Computed values

Crystal, Symmetry, Theory, Energy relative to the Pm-3m structure [meV/atom]
PbHfO3, "I4/m, No. 87", DFT-PBE, 23.45